[r2SCAN+rVV10//rev-vdW-DF2] reaction Al(CH3)3* → Al(CH3)2* + CH3* on the Al/Ir termination of IrAl(110) precovered by Cl at 7.8 per nm², cell cross-section 1.02 nm^2 (remark: the same calculation in rev-vdW-DF2 missed its lab check on clean surfaces' barriers; the layer rearranges into a higher form than its reference, and a lower one may exist; the clean surface was searched harder than the layer; only an estimate, as no saddle converged; it binds differently on the clean surface; the clean surface's value is doubtful): TS energy shift, covered minus clean surface, gas-referenced = 1.37 eV